DFT results

## tetragonal Bi7SbO4S8 (I4mm)
r2SCAN+D3(BJ) results
hole effective mass (harmonic mean over directions): 0.417 m_0
optical transition energy (median): 3.295 eV
enthalpy of mixing ΔH_mix from the P4/nmm end members Bi2OS2 and Sb2OS2: 0.248 meV/atom

## monoclinic FeBi2SnO6 (P21/c), (010) facet, 6.0 Å thick
r2SCAN+rVV10 results
net magnetization: 0.40 Bohr magnetons per atom

## monoclinic TiTaO4 (P21/c), (010) facet, 9.4 Å thick
PBEsol results
remark: doubtful: the gap is so narrow that the bands may be crossed or inverted
calculated smallest valence-to-conduction band gap at the same k-point: 0.173 eV

## tetragonal Ga2GeSe (I-42d), (110) facet, 6.1 Å thick
HSE06 results
ionization energy: 5.11 eV

## tetragonal La8PtGe5 (I-4), neutral germanium-site vacancy (site 2 of 2), 28-atom supercell, referenced to the pure elements
r2SCAN results
defect formation energy: 2.63 eV

## monoclinic HfTiSnS6 (Cm), 2D sheet, 2 monolayers
rVV10 results
remark: doubtful
CBM depth below vacuum: 5.94 eV

## rubidium copper trifluoride, slab cut parallel to the (100) plane, ~12 Å thick
LDA results
work function: 6.40 eV

## monoclinic Rh4CoNi5 (C2/m), (100) facet, 12.8 Å thick
LDA results
calculated energy band gap: 0.00 eV

## monoclinic KTlS3 (Cc)
HSE06 results
calculated largest spacing between adjacent energy levels near the Fermi level: 1.660 eV
calculated occupied-unoccupied gap: 1.660 eV

## trigonal In2GaAl3P6 (P3m1), lead-on-indium substitution (site 1 of 2), 1/6 substitution
B3PW91 results
remark: doubtful
calculated largest spacing between adjacent energy levels near the Fermi level: 0.844 eV
total spin moment ms of the cell: 0.500 μB
largest local spin magnetic moment μ_spin: 0.063 μB

## cubic TiTcCoSn (F-43m), (110) facet, 8.7 Å thick
LDA results
calculated energy band gap: 0.00 eV

## trigonal AgCu2 (P-3m1), (11-20) facet, 5.4 Å thick
HSE06 results
work function: 4.09 eV